Simulation summary

AuLiS$_{2}$ (C2/m), P-on-S substitution, doped with 8.33% phosphorus by DFT (PBEsol) → b-axis lattice constant 3.589 angstrom, cell length c 6.341 angstrom, doped-site bond distance d$_{avg}$, averaged over the 5 nearest neighbours 2.653 angstrom, relative change in volume per atom 0.001 %
MgSrBa$_{2}$O (P4/mmm) by DFT (PBEsol) → electronic DOS in a window of about ±0.4 eV centered on the Fermi energy 0.795 states/eV per atom
Ba4Sr3CaTe8 (R-3m) by HSE06 hybrid DFT (remark: doubtful: it includes the strain energy of another functional's geometry) → ΔH$_{mix}$ relative to BaSrTe$_{2}$ (R$\bar{3}$m) and BaCaTe$_{2}$ (R$\bar{3}$m) 3.473 meV atom⁻¹
SnGaInPt$_{3}$La$_{3}$ (Pm) by r2SCAN meta-GGA → bulk elastic modulus 97 GPa
CrP$_{2}$ (C2/m), (100) facet, 14.1 Å thick film by r2SCAN meta-GGA → mean distance to the closest neighbouring atom 2.301 angstrom, distance between the top and bottom atomic planes of the slab 12.45 angstrom, minimum atomic pair distance r$_{min}$ 2.184 angstrom
SrAl4O7 (C2/c), Se substituting for Al (site 1 of 2), 1 in 8 by DFT (PBEsol) → M$_{tot}$ per cell 1 μB
Ge2SbSe3 (P-1), In substituting for Ge (3-fold site), 1 in 12 by rVV10 → unit-cell parameter a 3.799 angstrom, b-axis lattice constant 8.158 angstrom, cell length c 10.70 angstrom, doped-site bond distance d$_{avg}$, averaged over the 3 nearest neighbours 2.800 angstrom, relative change in volume per atom 0.928 %
Li$_{2}$MgSiSe$_{3}$S (Cm) by DFT (PBEsol) (remark: doubtful) → hole effective mass (harmonic mean over directions) 1.031 m_0
TiZrThO$_{6}$ (Cm), (010) facet, 5.8 Å thick film by HISS → conduction band minimum below the vacuum level 1.79 eV
Ge$_{2}$SnTe$_{4}$ (C2/m), (110) facet, 15.5 Å thick film by HSE06 hybrid DFT (remark: doubtful: it includes the strain energy of another functional's geometry) → surface energy σ 0.10 J m⁻²
Ta$_{2}$NbV$_{2}$C$_{5}$ (I4/mmm), (110) facet, 8.7 Å thick film by optB88-vdW → work function φ 3.89 eV
Nb8V2Mo (C2/m), (001) surface, 10.6 Å film by r2SCAN meta-GGA → mean distance to the closest neighbouring atom 2.612 angstrom, distance between the top and bottom atomic planes of the slab 9.688 angstrom, minimum atomic pair distance r$_{min}$ 2.456 angstrom